Calculated properties

When the band of the scissor of CH2 bonded to C and Rh (mixed with the antisymmetric deformation of CH3 bonded to C; one mode per cell) at the reacting site after the step ZnEt2 → ZnEt* + Et* on bare Rh(111) (1.0 nm² cell) is calculated with r²SCAN+rVV10 (remark: such values missed their lab check in r2SCAN+rVV10; the product may have lower forms), the harmonic wavenumber is 1421 cm-1 and the harmonic wavenumber with D in place of H is 1043 cm-1.

We ran r²SCAN+rVV10 on the band of the O-H stretch of OH bonded to Hf (one mode per cell) at the reacting site before the step O-H* + Si2Cl6 → O-Si(SiCl3)Cl2* + HCl (SiCl3 = trichlorosilyl) on hydroxylated monoclinic HfO2(-111), with 2.3 terminal OH and 2.3 bridging OH per nm² (1.3 nm² cell) (remark: such values missed their lab check in r2SCAN+rVV10) and found that its harmonic wavenumber is 3809 cm-1, its anharmonic wavenumber (Morse estimate) is 3623 cm-1 and its harmonic wavenumber with D in place of H is 2772 cm-1.

We ran GGA-PBEsol on the band of the torsion of OH bonded to Zr (one mode per cell) at the reacting site after the step Zr-O-H* + HfCl4 → Zr-O-HfCl3* + HCl (earlier: ZrCl4 binds at O-H and loses Cl as HCl, then H2O replaces the grafted group's Cl with OH, releasing HCl (three times)) on (101) surface of α-cristobalite SiO₂ with 4.9 Q³ silanols/nm² (cell covering 1.6 square nanometres) (remark: such values missed their lab check in r2SCAN+rVV10; the product may have lower forms; less sure, as it couples to atoms that were held) and found that its harmonic wavenumber is 366 cm-1.

We ran r²SCAN+rVV10 on the band of the C-H stretch of CH bonded to two C and W (mixed with the C-H stretch of CH bonded to two C and two W; 2 modes per cell) at the reacting site after the step RuCp2 → Ru(C5H5)* + C5H5* on adsorbate-free W(110) (cell covering 1.1 square nanometres) (remark: such values missed their lab check in r2SCAN+rVV10; the product may have lower forms) and found that its harmonic wavenumber (intensity-weighted mean) is 3149 cm-1, its anharmonic wavenumber (Morse estimate) is 3015 cm-1 and its harmonic wavenumber with D in place of H is 2324 cm-1.